Computed values

| Crystal | Space group | Method | Result |
|---|---|---|---|
| PuHfBr6 | C2/m | r²SCAN+rVV10 | electron effective mass along an axis tilted 2 degrees from [101] 0.25 m0; electron effective mass along an axis tilted 3 degrees from [10−1] 6.3 m0 |
| Li2CaNpSe4 | P2/m | r²SCAN | b-axis electron effective mass 4.0 m0; electron effective mass along an axis tilted 7 degrees from [10−1] 17 m0 |